compound & space group & functional & result \\
\hline
SnRbCsSe$_{2}$S & C2/m & r2SCAN+rVV10 & S quadrupolar coupling constant C$_{Q}$ (absolute value) 21.5 MHz; highest nuclear quadrupole resonance frequency of sulfur 11.1 MHz \\
Am$_{2}$CrSbO$_{7}$ & Imma & r2SCAN+U & Sb quadrupolar coupling constant C$_{Q}$ (absolute value) 156 MHz; highest nuclear quadrupole resonance frequency of antimony 45.9 MHz \\
ZnNbSc$_{2}$ & P4/mmm & r²SCAN & Nb quadrupolar coupling constant C$_{Q}$ (absolute value) 15.5 MHz; highest nuclear quadrupole resonance frequency of niobium 2.58 MHz; principal EFG component V$_{zz}$ at the Zn site -0.94 ×10²¹ V/m²; Zn quadrupolar asymmetry parameter η$_{Q}$ 0.00; Zn quadrupolar coupling constant C$_{Q}$ (absolute value) 2.77 MHz; highest nuclear quadrupole resonance frequency of zinc 0.831 MHz \\
Ga$_{2}$MgCl$_{8}$ & C2/c & r2SCAN+rVV10 & Ga quadrupolar coupling constant C$_{Q}$ (absolute value) 20.8 MHz; highest nuclear quadrupole resonance frequency of gallium 10.8 MHz \\
V$_{2}$SrSbO$_{8}$ & C2/m & r2SCAN+U & V quadrupolar coupling constant C$_{Q}$ (absolute value) 3.46 MHz; highest nuclear quadrupole resonance frequency of vanadium 0.737 MHz; principal EFG component V$_{zz}$ at the Sb site -4.29 ×10²¹ V/m²; Sb quadrupolar asymmetry parameter η$_{Q}$ 0.13; Sb quadrupolar coupling constant C$_{Q}$ (absolute value) 56.4 MHz; highest nuclear quadrupole resonance frequency of antimony 16.8 MHz \\
Sr2As & Pnnm & r2SCAN+rVV10 & As quadrupolar coupling constant C$_{Q}$ (absolute value) 27.9 MHz; highest nuclear quadrupole resonance frequency of arsenic 14.9 MHz \\
orthorhombic KCe$_{2}$CuSe$_{4}$ & Cmcm & r2SCAN+rVV10 & Cu quadrupolar coupling constant C$_{Q}$ (absolute value) 9.61 MHz; highest nuclear quadrupole resonance frequency of copper 5.52 MHz \\
TaCoB2 & Pnma & r²SCAN & Co quadrupolar coupling constant C$_{Q}$ (absolute value) 23.1 MHz; highest nuclear quadrupole resonance frequency of cobalt 4.85 MHz \\